Computed values

[HSE] Ba2InRuO6 [P-3m1], Ba 3d5/2 core level: binding energy from the valence band top = 773.70 eV
[r2SCAN + SOC] SiO2 [Cc], holes: Seebeck coefficient at 600 K (doping 1e+18 per cm³) = 802 μV/K, Seebeck coefficient at 600 K (doping 1e+19 per cm³) = 603 μV/K, Seebeck coefficient at 600 K (doping 1e+20 per cm³) = 405 μV/K, Seebeck coefficient at 600 K (doping 1e+21 per cm³) = 207 μV/K
[r²SCAN] cubic Sm₂O₃: vibrational free energy (50 K) = 54 meV/atom, vibrational free energy (100 K) = 52 meV/atom, vibrational free energy (200 K) = 41 meV/atom, vibrational free energy (298 K) = 21 meV/atom, vibrational free energy (600 K) = -78 meV/atom, vibrational free energy (1000 K) = -266 meV/atom
[r²SCAN] MgGa₂Te₂Se₂ [C2, no. 5] (remark: signs depend on the cell's orientation): second-harmonic coefficient (d16) = -47.6 pm/V, second-harmonic coefficient (d23) = 39.3 pm/V, second-harmonic coefficient (d14) = -7.44 pm/V, second-harmonic coefficient (d22) = 0.22 pm/V
[r2SCAN+rVV10] Cd₃BeSe₄ [P-43m, no. 215], T/K = 300: cubic forces at classical thermal displacements percent of harmonic = 21, four phonon percent of heat carrying phonons scattering = 20, tunnelling percent of conductivity = 3
[HSE06 + SOC] chalcopyrite-type CuPN₂, positive charge carriers (holes): Seebeck coefficient at 900 K (doping 1e+18 per cm³) = 892 μV/K, Seebeck coefficient at 900 K (doping 1e+19 per cm³) = 694 μV/K, Seebeck coefficient at 900 K (doping 1e+20 per cm³) = 496 μV/K, Seebeck coefficient at 900 K (doping 1e+21 per cm³) = 298 μV/K
[r2SCAN+rVV10] Ca₅GeSe₆ [C2/m, no. 12]: mean phonon frequency (Ca) = 179 cm-1, mean phonon frequency (Ge) = 85 cm-1, mean phonon frequency (Se) = 126 cm-1
[r²SCAN] NaAlO₂ [P4₁2₁2, no. 92], T/K = 600: lattice thermal conductivity = 2.8 W/(m K), isotopically pure lattice thermal conductivity = 2.8 W/(m K), lattice thermal conductivity in 100 nm grains = 2.4 W/(m K), lattice thermal diffusivity = 0.92 mm²/s, isochoric heat capacity = 3.01 MJ/(m³ K), heat capacity weighted anharmonic linewidth percent of frequency = 6.9
[r²SCAN] NaSr₄Sb₃O₁₂ [P2₁/c, no. 14]: rms displacement at 298 K (Na, a) = 0.082 Å, rms displacement at 298 K (Na, b) = 0.080 Å, rms displacement at 298 K (Na, c) = 0.082 Å, rms displacement at 298 K (Sr, a) = 0.091 Å, rms displacement at 298 K (Sr, b) = 0.087 Å, rms displacement at 298 K (Sr, c) = 0.088 Å
[r²SCAN] cubic spinel CdIn₂O₄, T/K = 600: frequency below which heat is carried (50%) = 43 cm-1, frequency below which heat is carried (90%) = 141 cm-1
[r2SCAN + SOC] NiRhAs [P4/nmm, no. 129] (remark: The undoped crystal's own electrons and holes change the coefficient by 10 μV/K or more up to 10²¹ per cm³ at 300 K, up to 10²¹ at 600 K and up to 10²¹ at 900 K, and the second set's often at heavier doping and lower temperature too. Those values, of which some even have their sign reversed, hang on the overlap, and on giving electrons and holes the same relaxation time. r2SCAN can close a real gap. HSE06 gives these bands no gap): undoped Seebeck coefficient (a, 300 K) = -5 μV/K, undoped Seebeck coefficient (a, 600 K) = -10 μV/K, undoped Seebeck coefficient (a, 900 K) = -14 μV/K, undoped Seebeck coefficient (c, 300 K) = -6 μV/K, undoped Seebeck coefficient (c, 600 K) = -12 μV/K, undoped Seebeck coefficient (c, 900 K) = -18 μV/K
[r2SCAN + SOC] C₇H₄N₃OTl [P-1, no. 2], conduction electrons: Seebeck coefficient at 600 K (doping 1e+18 per cm³) = -670 μV/K, Seebeck coefficient at 600 K (doping 1e+19 per cm³) = -471 μV/K, Seebeck coefficient at 600 K (doping 1e+20 per cm³) = -274 μV/K, Seebeck coefficient at 600 K (doping 1e+21 per cm³) = -81 μV/K
[r2SCAN and r2SCAN+rVV10] GeTaF₇ [P2₁, no. 4]: highest polar longitudinal frequency = 708 cm-1
[r²SCAN] La₂O₃ [R-3c, no. 167], T/K = 600: lattice thermal conductivity = 2.8 W/(m K), isotopically pure lattice thermal conductivity = 2.8 W/(m K), lattice thermal conductivity in 100 nm grains = 2.2 W/(m K), lattice thermal diffusivity = 1.2 mm²/s, isochoric heat capacity = 2.27 MJ/(m³ K), heat capacity weighted anharmonic linewidth percent of frequency = 7.1
[r2SCAN+rVV10] Sr2ZnAs2 [Cmc21]: nearest neighbours (Zn–As) = 2.55 Å, nearest neighbours (Sr–As) = 3.01 Å
[r²SCAN] Mg₃SeO₆ [R-3, no. 148], T/K = 300: frequency below which heat is carried (50%) = 94 cm-1, frequency below which heat is carried (90%) = 185 cm-1